{"formula": "ordered Sn0.5Si0.5O2", "sg": "Cmmm, orthorhombic", "case": "with the lattice vectors of GeSiO4", "xc": "GW (G0W0@LDA)", "theoretical minimum direct band gap [eV]": 6.572}
{"formula": "Pb2ZrTiO6", "sg": "Pmm2", "case": "started as Pm", "xc": "PW91", "theoretical minimum direct band gap [eV]": 2.330}
{"formula": "Ag6MgCl8", "sg": "Fm-3m, cubic", "xc": "WC", "theoretical minimum direct band gap [eV]": 0.959}
{"formula": "SnMgO3", "sg": "P4mm, tetragonal", "xc": "GW (G0W0@PBE)", "theoretical minimum direct band gap [eV]": 2.956}
{"formula": "ordered InCl0.75Br0.25", "sg": "P4/mmm, tetragonal", "case": "at p = 4.5 GPa", "xc": "revPBE", "theoretical minimum direct band gap [eV]": 0.439}
{"formula": "PtZrSi", "sg": "F-43m, cubic", "case": "ε_biax = -1.5% in the (001) plane, all other strains zero", "xc": "HSE03", "theoretical minimum direct band gap [eV]": 2.302}
{"formula": "B3 AlAs", "case": "+1.5% shear, axes [001] and [110]", "xc": "HSE06@PBE", "theoretical minimum direct band gap [eV]": 2.472, "measured": "unstrained AlAs (F-43m): smallest direct gap = 3.02 eV"}
{"formula": "ordered In0.5Ga0.5AlO3", "sg": "R3, rhombohedral", "xc": "HSE06@PBE", "theoretical minimum direct band gap [eV]": 4.781}